DFT results

We ran LAK on r2SCAN geometries on a Ga atom (with a share of the trapped electrons; neighbours O at 1.83, 1.87 and 1.92 Å; nearest metal Zn at 2.48 Å; 1.68 Å from the defect) at an O vacancy (charge 0; the missing O was bonded to 1 Ga and 2 Zn; nearest metals Zn at 1.4 Å, Ga at 1.7 Å, Zn at 1.9 Å, Ga at 3.1 Å and Ga at 3.4 Å) in amorphous gallium-zinc oxide (1:1 Ga:Zn) (remark: such values missed their lab check; a learned potential made the glass) and found that its C_Q(⁷¹Ga) is -14.6 MHz and its EFG tensor asymmetry is 0.80.